Computed values

YScInN3 [C2/m] (C2/m order with 57% unlike pairs) was studied in r2SCAN, where its density equals 6.199 g/cm³, its mean NN distance equals 2.287 Å, its lattice constant a equals 10.39 Å, its b-axis length equals 4.736 Å, its lattice parameter c equals 6.671 Å and its β angle of the conventional unit cell equals 108.5 deg.

SiGeO4 [Cmmm, no. 65] was studied in PBE, where its density equals 5.141 g/cm³, its mean NN distance equals 1.823 Å, its lattice constant a equals 6.126 Å, its b-axis length equals 6.202 Å, its lattice parameter c equals 2.801 Å and its mean distance between the silicon site and the 6 closest atoms equals 1.813 Å.

Within PBEsol, LiBiO3 [R3, no. 146] is found to have a density of 6.979 g/cm³, a mean NN distance of 2.054 Å, a lattice constant a of 5.442 Å and a lattice parameter c of 29.39 Å.

Hf3Ge3N8 [R3, no. 146] was studied in PBEsol, where its density equals 7.750 g/cm³, its mean NN distance equals 1.894 Å, its lattice constant a equals 9.964 Å and its mean distance between the hafnium site and the 4 closest atoms equals 2.030 Å.